Formula & Case & Theory & Remark & Result \\
\hline
aniline adsorbed on AlN(0001), with three F for every four top Al atoms & adsorbed without dissociation, 1.00/nm² & r2SCAN+rVV10 & the slab has an unscreened polarization field; a bond of the surface opens & shortest bond from adsorbate N to surface Al 1.97 Å; shortest hydrogen bond (N-H···F, from the adsorbate's H to the acceptor) 2.17 Å; largest change in C-N bond length on adsorption 0.042 Å; largest change in N-H bond length on adsorption 0.022 Å; largest change in C-C bond length on adsorption 0.022 Å \\
dissociation step *CCHCHCHCO → *CHCHCHC + *CO on the (100) facet of Rh & - & harmonic transition-state theory on rev-vdW-DF2 & this method missed its lab check on barriers & log10 of the forward rate constant in s⁻¹ (200 °C) 9.7; log10 of the forward rate constant in s⁻¹ (300 °C) 10.4; log10 of the forward rate constant in s⁻¹ (400 °C) 10.9; log10 of the backward rate constant in s⁻¹ (300 °C, per site at unit coverages) 2.8 \\